First-principles data

With r2SCAN+rVV10//rev-vdW-DF2, we obtain for Al(N(CH3)2)3 adsorbed on Al-terminated RuAl(100) precovered with 1.9 (EtCp) per nm² (1.61 nm² cell) (remark: the layer has a lower arrangement that the search missed; the search may have missed a lower arrangement of the layer; a rough estimate, and no saddle) an adlayer penetration energy, referenced to the gas-phase molecule of 0.66 eV.